First-principles data

gas-phase reaction VCl4 + CH3OH → V(CH3O)Cl3 + HCl
functional: ωB97X-D3(BJ)
length of the reacting V–Cl bond in the first reactant: 2.12 Å
MBO(V–Cl) for the reacting bond in the first reactant: 1.20
V partial charge in the first reactant (Hirshfeld scheme): 0.34 e
r(H-O) for the reacting bond of reactant 2: 0.96 Å
Mayer's bond order for the reacting hydrogen-oxygen bond in the second-listed reactant: 0.98